compound, system, functional, remark, ΔE‡ for the hop into a neighboring Mo vacancy [eV]
Bi at an Mo site in a-Mo2C, arithmetic mean over sites, r2SCAN meta-GGA, not checked against measurements; a learned potential made the glass; some hops end in hardly any well; only 2 sites gave a value; sites were chosen for an easy hop of the host's atom, 0.65